Computed values

Task: estimate the ωB97M-V/C-PCM//B3LYP-D4 result for the aqueous cleavage of the Si-O bond of Si(OH)3-OSi(OSiH3)3 (a cluster model of SiO2) by water (helped by H3PO4) (3 further explicit waters, etchant at 1 mol/L, an alternative to the lowest path found, associative path) (remark: this method missed its lab check).
Answer: effective activation Gibbs energy at 25 °C (maximum rise above the lowest preceding minimum, reactants included) 78.2 kJ/mol

Task: estimate the LC-ωPBE-D3(BJ)/SMD//B3LYP-D4 result for H₂SO₄-promoted Si–N hydrolysis of the silicon nitride model cluster Si(NHSiH₃)₂F-NHSiH₃ in water (3 further explicit waters, etchant at 1 mol/L, its parts already together, associative path) (remark: this method missed its lab check; another of the molecules may react from a side branch more easily; ωB97M-V's Si-N barriers are far below those from measured etch rates).
Answer: effective activation Gibbs energy at 25 °C (maximum rise above the lowest preceding minimum, reactants and off-path minima included) 35.9 kJ/mol and log10 of the Eyring rate constant per bond (s⁻¹) at 25 °C and 1 M preassociated etchant 6.5